{"compound": "free-standing (101) slab of polar orthorhombic (Pca21) HfO2 with 8 cation layers", "system": "polar axis c, at +3% biaxial strain, bare", "method": "HSE06 on r2SCAN+rVV10 geometries", "remark": "not checked against measurements", "total energy of the uncleaved crystal at matching strain relative to that of undeformed monoclinic bulk (space group P21/c) [meV per cation]": 134.2}
{"compound": "free-standing (011) slab of polar orthorhombic (Pca21) Hf0.5Zr0.5O2 with 8 cation layers", "system": "polar axis c, Hf and Zr in alternate planes, at -1.5% biaxial strain, bare, faces named by its polarization as cut", "method": "r2SCAN on r2SCAN+rVV10 geometries", "remark": "not checked against measurements", "total energy of the uncleaved crystal at matching strain relative to that of undeformed monoclinic bulk (space group P21/c) [meV per cation]": 78.8}
{"compound": "free-standing (100) slab of polar orthorhombic (Pca21) ZrO2 with 6 cation layers", "system": "polar axis c, at +3% biaxial strain, bare", "method": "HSE06 on r2SCAN+rVV10 geometries", "remark": "not checked against measurements", "total energy of the uncleaved crystal at matching strain relative to that of undeformed monoclinic bulk (space group P21/c) [meV per cation]": 153.9}